Simulation summary

compound, symmetry, case, theory, work function [eV]
LaMg2Al9, R-3m, "(10-11) surface, ending in Al over 2 Al, Al and 2 Al", r²SCAN, 4.4
(001)-oriented LaSbS surface, "P4/nmm, tetragonal", "top layer S, then La", r²SCAN+rVV10, 4.4
(010)-oriented NdNiAl4 surface, "Cmcm, orthorhombic", "top layer 2 Al, then Al", r²SCAN, 4.2
(211)-oriented LaRu4Sb12 surface, "Im-3, cubic", "top layer Sb, then Sb and Sb", r²SCAN, 4.7
(100)-oriented Tm2Pt surface, "Pnma, orthorhombic", "top layer Tm, then Tm and Pt", r²SCAN, 2.8
(100)-oriented Y4Ge3 surface, "I-43d, cubic", "top layer a half-occupied layer of Ge, then 2 Y", r²SCAN, 2.7
(0001)-oriented Sc16O15 surface, "R-3m, rhombohedral", "top layer a half-occupied layer of Sc, then 4 O and 4 Sc", r²SCAN, 3.9
(20-1)-oriented quadruple perovskite BiMn7O12 surface, "Cm, monoclinic", "top layer 2 O, then O and 3 Mn", r²SCAN, 5.1
Sr8Fe3N8, C2/m, "(100) surface, ending in half a plane of Sr over SrN", r²SCAN, 2.6
YFe4Ge2, P42/mnm, "(110) surface, ending in Y2Ge2 over 2 Fe", r²SCAN, 3.7
(001)-oriented Zr2CuSb3 surface, "P-4m2, tetragonal", "top layer Sb, then Zr", r²SCAN, 4.7
(11-1)-oriented BaPt4As6 surface, "C2/c, monoclinic", "top layer a half-occupied layer of Ba, then As", r²SCAN, 4.1
(0001)-oriented ScZr2N3 surface, "P-3m1, trigonal", "top layer N, then Zr, N and Zr", r²SCAN, 6.1
(001)-oriented CaLaZn3 surface, "Cmcm, orthorhombic", "top layer CaLaZn3, then CaLaZn3", r²SCAN, 3.2
(111)-oriented tau-boride Ni20AlB14 surface, -, "top layer B, then 3 Ni", r²SCAN, 5.2
TaTe5, Cmcm, "(010) surface, ending in 2 Te over Te", r²SCAN+rVV10, 4.2
Ta4FeP, P4/mcc, "(100) surface, ending in Ta over Ta and Fe", r²SCAN, 4.0
(0001)-oriented Sr2RuIrO6 surface, "R-3, rhombohedral", "top layer SrO3, then Ru", r²SCAN, 4.5
YIrO5, C2/c, "(100) surface, ending in O over O and YIrO", r²SCAN, 6.2
zirconium monosulfide (ZrS), "P4/nmm, tetragonal", "(001) facet, top layer S, then Zr", r²SCAN, 3.4
V5SiB2, I4/mcm, "(001) surface, ending in Si over 2 V", r²SCAN, 5.0
(011)-oriented Ce2CrN3 surface, "Immm, orthorhombic", "top layer a half-occupied layer of N, then Ce", r²SCAN, 2.4
(100)-oriented A-site-ordered perovskite calcium copper ruthenate surface, -, "top layer CaCu3O4, then 2 O", r²SCAN, 4.1
(211)-oriented Ag3Sn2Ge3P6 surface, "I-43m, cubic", "top layer Ge2P2, then 2 Ag", r²SCAN, 5.0
(110)-oriented YbNi4Au surface, "F-43m, cubic", "top layer a half-occupied layer of Ni, then YbNi2Au", r²SCAN, 3.8
(001)-oriented Sr3YMg4 surface, "P4/mmm, tetragonal", "top layer Sr, then Mg and Y", r²SCAN, 2.9
(10-1)-oriented Sc5Se6 surface, "C2/m, monoclinic", "top layer Sc5Se6, then Sc5Se6", r²SCAN, 3.4
(011)-oriented VAu2 surface, "Immm, orthorhombic", "top layer a half-occupied layer of V, then Au", r²SCAN, 3.6
(010)-oriented Sc4SiTe3 surface, "P2/c, monoclinic", "top layer 2 Te, then 2 Sc", r²SCAN, 3.5
thulium nickel borocarbide (TmNi2B2C), "I4/mmm, tetragonal", "(101) facet, top layer a half-occupied layer of Tm, then Ni", r²SCAN, 2.7
Li23Sr6, Fm-3m, "(100) surface, ending in Li3Sr4 over 4 Li", r²SCAN, 2.7
auricupride (Cu3Au), -, "(110) facet, top layer CuAu, then 2 Cu", r²SCAN, 4.7